First-principles data

Task: estimate the MACE-MPA-0 (machine-learned potential) result for Sc2AlN3 (Cm).
Answer: ΔE_f -1.60 eV atom⁻¹

Q: What does vdW-DF-cx give for wurtzite-kesterite Cu₂ZnSiS₄ (-0.5% uniaxial deformation along [100])?
A: The theoretical bandgap is 2.01 eV.
In the lab, unstrained Cu2ZnSiS4 (phase not stated) shows an optical gap of 3.25 eV (300 K, unpolarized, absorption).